Simulation summary

tetragonal intermetallic Mg₄Bi (I4/m)
functional: r²SCAN
unscreened plasma energy of the conduction electrons: 6.14 eV
lowest plasmon energy ħω_pl: 11.73 eV
−ε′/ε″ (633 nm): 0.89
αs (opaque sample): 23 %
T_vis of a 10 nm film: 16 %
hyperbolic bandwidth: 0.00 eV